Simulation summary

PBE run on monoclinic Hf2ZrTiO8 [#6], neutral Va_O (site 2 of 8), supercell of 24 atoms finished: avg. 1NN radial relaxation around the defect (+ outward, − inward) = -0.114 Å, maximum change in position of a host atom = 0.226 Å
LDA run on rhombohedral Nb3CN2 [#155], neutral C_N, supercell of 24 atoms finished: avg. 1NN radial relaxation around the defect (+ outward, − inward) = -0.001 Å, maximum change in position of a host atom = 0.011 Å
r²SCAN run on hexagonal close-packed rhenium, neutral Va_Re, supercell of 48 atoms finished: avg. 1NN radial relaxation around the defect (+ outward, − inward) = -0.029 Å, maximum change in position of a host atom = 0.050 Å
r²SCAN run on In5PAs4 [Cm], neutral In vacancy (site 2 of 5), 30-atom cell finished: avg. 1NN radial relaxation around the defect (+ outward, − inward) = -0.264 Å, maximum change in position of a host atom = 0.321 Å